First-principles data

Formula	Space group	System	Theory	Remark	Result
Al adatom on Al/Lu-terminated C15 Al2Lu(110)	-	unreconstructed, termination with the lowest surface energy	PBEsol	not checked against measurements; this ideal face wouldn't be stable in equilibrium	effective formation energy at 300 °C relative to the stoichiometric bulk crystal -0.01 eV
PtAl2	Fm-3m	Pt on Al's site paired with one Al vacancy	RPBE	the same calculation in r2SCAN missed its lab check on diffusion in compounds; its lowest form is 2 × Al vacancy plus Pt interstitial	E_f,eff (300 °C, stoichiometric composition) 3.57 eV
the Si vacancy on Si/Ti-terminated FeB-type TiSi(001)	-	ideal cut, lowest-energy termination	PBEsol	not checked against measurements; this ideal face wouldn't be stable in equilibrium	effective formation energy at 300 °C relative to the stoichiometric bulk crystal 1.46 eV
adsorbed atomic Si on Ni/Si-terminated Ni3Si(111) (L1_2 structure)	-	unreconstructed surface	PBEsol	not checked against measurements	effective formation energy at 300 °C relative to the stoichiometric bulk crystal 1.08 eV
Cu_ad on Al/Cu-terminated C2/m-CuAl(20-1)	-	lowest-energy surface rearrangement found without enlarging the surface cell, lattice angle β = 125°	RPBE	not checked against measurements; this form of the face wouldn't be stable in equilibrium	effective formation energy at 300 °C relative to the stoichiometric bulk crystal 0.52 eV
OsAl	Pm-3m	Al vacancy	PBEsol	the same calculation in r2SCAN missed its lab check on diffusion in compounds; its lowest form is Os vacancy plus Os on Al's site	E_f,eff (300 °C, stoichiometric composition) 2.16 eV
LuSi (lutetium monosilicide)	Cmcm	complex of one Si atom on an Lu site and one Lu vacancy	r2SCAN	this method missed its lab check on diffusion in compounds; its lowest form is 2 × Lu vacancy plus Si interstitial	E_f,eff (300 °C, stoichiometric composition) 4.76 eV
Al vacancy on Ca-terminated I4/mmm Al4Ca(001)	-	unreconstructed, termination with the lowest surface energy	PBEsol	not checked against measurements; this ideal face wouldn't be stable in equilibrium	effective formation energy at 300 °C relative to the stoichiometric bulk crystal 1.07 eV
Al6Re	Cmcm	Re on Al's site paired with one Al vacancy	r2SCAN	this method missed its lab check on diffusion in compounds	E_f,eff (300 °C, stoichiometric composition) 3.13 eV
Al adatom on Al/Au-terminated fluorite AuAl2(110)	-	unreconstructed surface	RPBE	not checked against measurements; this ideal face wouldn't be stable in equilibrium	effective formation energy at 300 °C relative to the stoichiometric bulk crystal 0.00 eV
Si adatom on FeB-structured HfSi(110) with mixed Hf–Si termination	-	unreconstructed surface	r2SCAN	not checked against measurements; another, rearranged cut of this plane is lower; this ideal face wouldn't be stable in equilibrium	effective formation energy at 300 °C relative to the stoichiometric bulk crystal -0.15 eV
Si adatom on Si-terminated fluorite CoSi2(111)	-	unreconstructed, termination with the lowest surface energy	PBEsol	not checked against measurements; its lowest form is Si on Co's site plus Co adatom; this ideal face wouldn't be stable in equilibrium	effective formation energy at 300 °C relative to the stoichiometric bulk crystal -0.52 eV